Calculated properties

Calculations on polar orthorhombic (Pca21) ZrO2 with Lu on 6.25% of the cation sites and compensating vacancies on 1.56% of the O sites (clamped to the polar phase's (001) plane at -2% biaxial strain, in its own lowest orientation, one quasi-random Zr30Lu2O63 cell) with r2SCAN+rVV10 (remark: not checked against measurements) yield a total energy relative to the ferroelectric orthorhombic (Pca2_1) film of -24.8 meV per formula unit. Calculations on the reaction Si-O + H2S → Si-SH + H-O of one molecule with one Si-O bond in OSG (SiCOH) with one methyl group per Si atom (modeled as Si₂₂C₂₂O₃₃H₆₆) (representative scissile bond of 1.62 Å, attacked Si center bearing 3 O and 1 C, departing O 2-fold coordinated by Si with a bond angle of 148°) with rev-vdW-DF2 on r2SCAN+rVV10 geometries (remark: not checked against measurements; the glass is a bond-switching model) yield a relative energy ΔE of the reactant complex (free gas + empty glass = 0) of -0.39 eV. Calculations on polar o-Hf₀.₅Zr₀.₅O₂ with 6.25% of the cations replaced by Ba and 3.12% of the O sites left vacant as compensation (epitaxially strained to the (001) plane of the polar phase at -2% biaxial strain, in its own lowest-energy orientation, single Hf₁₅Zr₁₅Ba₂O₆₂ SQS) with DFT-PBEsol (remark: not checked against measurements) yield a minimum pseudocubic lattice parameter of 4.932 Å, a middle pseudocubic lattice parameter of 5.180 Å and a longest pseudocubic lattice parameter of 5.306 Å. Calculations on a free-standing (0001) nanofilm (thickness 1.28 nm) of tungsten carbide (WC) [P6̄m2, hexagonal] (9-atomic-layer slab, W termination on both surfaces, ordered H overlayer adsorbed on the upper one at a coverage of 6.8 atoms/nm², 300 K, current ∥ [112̄0]) with RPBE on rescaled r2SCAN geometries (remark: not checked against measurements) yield a conductance per unit width in the ballistic limit (Fermi energy shifted by -0.2 eV) of 6.55 G₀/nm, a conductance per unit width in the ballistic limit (Fermi energy shifted by -0.1 eV) of 6.43 G₀/nm, a conductance per unit width in the ballistic limit (Fermi energy shifted by +0.1 eV) of 6.83 G₀/nm and a conductance per unit width in the ballistic limit (Fermi energy shifted by +0.2 eV) of 7.14 G₀/nm. With LDA on r2SCAN+rVV10 geometries, we obtain for a short-circuited CoSi₂(001)/Hf₀.₅Zr₀.₅O₂(001)/CoSi₂(001) capacitor with a ferroelectric Pca2_1 film and Si-terminated electrodes (8 cation planes thick, ordered alloy, fluorite-type CoSi2 strained to fit the film, abrupt single-domain model, polarization counted from cubic fluorite, with 1/2 F added for each outermost cation at its top interface, polarized toward the top interface) (remark: not checked against measurements; the electrode is strained by up to 5.1%) an electric field across the film thickness (negative when opposing the polarisation) of 0.2 MV/cm. Calculations on Cl on the N site at the (112̄1) twin boundary in WC-type TaN (areal solute density 1/0.66 nm⁻²) with DFT-PBEsol (remark: not checked against measurements) yield a solute-induced change in the work of separation per solute atom in the Rice-Wang model, solute staying where cleavage leaves it (negative = embrittling) of -3.56 eV. Calculations on thermal ALD of cobalt films on Co(0001) from [Co(acac)2] with consecutive O₂ and NH₃ exposures (doses: 10 Pa for 2 s then 100 Pa for 10 s then 100 Pa for 10 s, with 5 s purges, acac: acetylacetonate) with a mean-field microkinetic model on optB88-vdW//rev-vdW-DF2 (worse than guessing on published processes) (remark: this model missed its lab check; the model has no sink for the precursor's carbon, so any that stays limits growth; saturation is unsure, as dense layers rebuild the surface; no growth of Co, with solid Co3O4 favoured; that may be false, as this functional puts deposition too far uphill) yield a net growth per cycle (GPC) of Co at 100 °C of 0.00 atoms/nm² and a net growth per cycle (GPC) of Co at 200 °C of 0.00 atoms/nm². Calculations on boron phosphide stacked AbA Ca on MoSSe whose S, Mo and Se planes run from the bottom up (sites labeled bottom to top, uppercase for anions and lowercase for cations, strained to the same lattice parameter) with HSE06-D3(BJ) on r2SCAN+rVV10 geometries (remark: not checked against measurements; sensitive to the layer spacing, which this method didn't relax) yield an energy relative to AbA Bc stacking of 58.16 meV per unit cell.